Simulation summary

- layer of I adatoms on the Si-terminated HfSi(210) surface (b < c < a setting), 1.07 nm² cell: harmonic free energies on optB88-vdW//rev-vdW-DF2 (remark: not checked against measurements; rough, and ignores reactions) equilibrium areal density of the adsorbate at 200 °C and an I2 pressure of 10 Pa 6.5 per nm², equilibrium areal density of the adsorbate at 300 °C and an I2 pressure of 10 Pa 6.5 per nm², equilibrium areal density of the adsorbate at 400 °C and an I2 pressure of 10 Pa 6.5 per nm²
- an adlayer of NH3 on Ru(10-15), 1.35 nm² cell: harmonic free energies on optB88-vdW//rev-vdW-DF2 (remark: rough, and ignores reactions) equilibrium areal density of the adsorbate at 200 °C and a NH<sub>3</sub> pressure of 10 Pa 0.7 per nm², equilibrium areal density of the adsorbate at 300 °C and a NH<sub>3</sub> pressure of 10 Pa 0.7 per nm², equilibrium areal density of the adsorbate at 400 °C and a NH<sub>3</sub> pressure of 10 Pa 0.0 per nm²